First-principles data

formula  case  theory  remark  shortest bond from adsorbate Cl to surface Si [Å]  longest Si-H bond length within the adsorbate [Å]  Si-Cl bond length within the adsorbate [Å]
SiH3Cl(ads) on Si-terminated t-WSi2(112) (O precoverage = 12.9 nm⁻²)  cell cross-section 1.24 nm^2  rev-vdW-DF2  the surface itself rearranges; it may split as it lands; may include a further rebuilding of the surface  2.71  1.49  2.12